DFT results

crystal & case & theory & remark & non-dissociative adsorption energy (negative if bound) [eV] \\
\hline
a-SiO₂ with an OH site density of 4.1 sites/nm² & MoF6 adsorbed on a full inhibitor layer of butylphosphonic acid (bound by BuPO3H2 + OH* → PC4H10O3* + H2O; 3.4 per nm²), 1.45 nm² of surface per supercell & rev-vdW-DF2//r2SCAN+rVV10 & not checked against measurements; one patch of a glass that a learned potential made; the slab has a lower form & -0.51 \\
Ru(0001), with a quarter layer of O in hcp hollows (2×2) & aniline adsorbed, 1.01 nm² cell & RPBE//r2SCAN+rVV10 & not checked against measurements & -0.30 \\
bare Cu(111) & tricarbonyl(trimethylenemethane)ruthenium adsorbed on a full inhibitor layer of benzotriazole (bound by benzotriazole → C6H4N3* + ½ H2; 4.7 per nm²), 1.48 nm² cell & rev-vdW-DF2//r2SCAN+rVV10 & not checked against measurements & -0.36 \\
bare W(110) & Mo(CO)6 adsorbed on a full inhibitor layer of CF3COOH (bound by CF3COOH → C2OF3* + O* + ½ H2; 3.4 per nm²), less one molecule per cell,, 1.48 nm² cell & optB88-vdW//r2SCAN+rVV10 & not checked against measurements; the adsorbed precursor has a lower state, perhaps behind a barrier & -0.99 \\